First-principles data

Q: What does LAK + Landauer transport give for Ni at the Σ11 STGB (boundary plane (113), tilt axis [1-10]) in fcc Cu (Cu-site substitution, solute areal density 4.72 nm⁻²) (remark: the same calculation in r2SCAN missed its lab check on pure metals' clean boundaries; the solute hardly binds there; the solute's site lies off the boundary plane; may not be converged)?
A: The solute contribution to the specific grain boundary resistance is 0.069 fΩ m², the specific resistance is 0.136 fΩ m², the mean electron reflectivity is 13.3 % and the Landauer conductance per unit area is 0.9808 ×10¹⁵ S/m².

Task: estimate the PBEsol + Landauer transport result for a symmetric [1-10] tilt grain boundary on the (112) plane of C11b MoSi2 containing Cu in place of Si (2.44 at/nm² of solute) (remark: the same calculation in r2SCAN missed its lab check on pure metals' clean boundaries; may not be converged; sensitive to the cell, as the crystal has few channels).
Answer: solute contribution to the specific grain boundary resistance 9.1 fΩ m², specific resistance 22.8 fΩ m², mean electron reflectivity 76.7 % and Landauer conductance per unit area 0.03366 ×10¹⁵ S/m²

Task: estimate the LAK + Landauer transport result for Si occupying Ni sites at a symmetric tilt boundary in CsCl-type NiAl (Σ = 5, boundary plane (310), tilt axis [001]) (1.29 at/nm² of solute) (remark: the same calculation in r2SCAN missed its lab check on pure metals' clean boundaries; may not be converged).
Answer: solute contribution to the specific grain boundary resistance 0.125 fΩ m², specific resistance 0.720 fΩ m², mean electron reflectivity 41.8 % and Landauer conductance per unit area 0.5810 ×10¹⁵ S/m²

Q: What does LAK + Landauer transport give for P impurity at the bcc Mo Σ5 (310)[001] symmetric tilt GB (interstitial, 1.27 solute atoms/nm²) (remark: the same calculation in r2SCAN missed its lab check on pure metals' clean boundaries; may not be converged)?
A: The solute contribution to the specific grain boundary resistance is 0.077 fΩ m², the specific resistance is 0.780 fΩ m², the mean electron reflectivity is 48.0 % and the Landauer conductance per unit area is 0.6150 ×10¹⁵ S/m².

Q: What does LAK + Landauer transport give for Ta at the Σ11 STGB (boundary plane (113), tilt axis [1-10]) in fcc Ir (Ir-site substitution, solute areal density 2.72 nm⁻²) (remark: the same calculation in r2SCAN missed its lab check on pure metals' clean boundaries; may not be converged)?
A: The solute contribution to the specific grain boundary resistance is 0.158 fΩ m², the specific resistance is 0.456 fΩ m², the mean electron reflectivity is 47.8 % and the Landauer conductance per unit area is 1.047 ×10¹⁵ S/m².

Task: estimate the r2SCAN + Landauer transport result for O impurity at an interstitial site in the Σ75 asymmetric GB of fcc Rh, θ = 52.2°, (3 -4 0)/(2 -11 10) (site ranked 52 of 164 by stability with a machine-learned interatomic potential (1 = most stable), 0.92 solute atoms/nm²) (remark: this method missed its lab check on pure metals' clean boundaries; the solute changed the boundary's structure).
Answer: solute contribution to the specific grain boundary resistance 0.002 fΩ m², specific resistance 0.416 fΩ m², mean electron reflection probability for incidence from the (3 -4 0) grain 49.5 %, mean electron reflection probability for incidence from the (2 -11 10) grain 48.9 % and Landauer conductance per unit area 1.183 ×10¹⁵ S/m²

Task: estimate the LDA + Landauer transport result for Co occupying Ru sites at a symmetric tilt boundary in CsCl-type RuAl (Σ = 5, boundary plane (310), tilt axis [001]) (1.18 at/nm² of solute) (remark: the same calculation in r2SCAN missed its lab check on pure metals' clean boundaries; what a magnetic solute adds depends strongly on the functional; may not be converged).
Answer: solute contribution to the specific grain boundary resistance -0.19 fΩ m², specific resistance 2.03 fΩ m², mean electron reflectivity 72.7 % and Landauer conductance per unit area 0.3578 ×10¹⁵ S/m²

Task: estimate the r2SCAN + Landauer transport result for interstitial C at the asymmetric 86° grain boundary (8 -9 1 5)/(4 -3 -1 -15) in hcp Ru (site ranked 71 of 84 from the most stable by a learned potential, 0.97 solute atoms per nm²) (remark: this method missed its lab check on pure metals' clean boundaries).
Answer: solute contribution to the specific grain boundary resistance 0.033 fΩ m², specific resistance 0.847 fΩ m², mean electron reflection probability for incidence from the (8 -9 1 5) grain 55.3 %, mean electron reflection probability for incidence from the (4 -3 -1 -15) grain 61.0 % and Landauer conductance per unit area 0.6866 ×10¹⁵ S/m²